First-principles data

We ran DFT (r2SCAN) on Ra2MgTeO6 (No. 225) and found that its atomic volume is 14.2 A^3/atom. We ran r2SCAN+U+rVV10 fit to orders on LiTl2FeCl6 (P4/mbm) (transition: Néel) and found that its Curie–Weiss temperature Θ_CW from exchange parameters fitted to magnetic orderings is -584 K, its spin-wave bandwidth (total-energy mapping method) is 58 meV and its magnon speed from a fit to the energies of magnetic configurations is 29.7 km s⁻¹. When double perovskite bismuth iron chromium oxide is calculated with hybrid DFT (HSE06), the calculated bandgap is 2.59 eV. In the lab, Bi2FeCrO6 (phase not stated) shows a band gap of 1.5 eV (solar cell absorber, gap depends on Fe/Cr ordering). We ran DFT (r2SCAN) on NbBe2H9 (P422) and found that its net magnetic moment μ is 0.00 μB/atom.